Within r2SCAN meta-GGA, the (1 0 0) facet of ε-Cu₃Sn (Pmmn, orthorhombic) (8.5 Å thick film) is found to have a density of states within about 0.2 eV of the Fermi level of 0.313 states/eV per atom.